DFT results

Compound; Symmetry; Functional; Result
Nowotny–Juza lithium zinc phosphide; -; GGA-PBE; "density 3.61 g/cc; decomposition energy (negative if stable) -124 meV per atom; E_coh per atom 2.64 eV/atom"
LiVN2; P4/nmm; r²SCAN; mean atomic volume 11 Å^3/atom
Ba2 Cl9 Sr3; Pmmn, orthorhombic; r2SCAN+rVV10; mean atomic volume 28 Å^3/atom
H5 Ti2; P4/mmm, tetragonal; r²SCAN; "density 3.84 g/cc; decomposition energy (negative if stable) 100 meV per atom; E_coh per atom 3.37 eV/atom; density of states at the Fermi level 0.37 per eV per atom"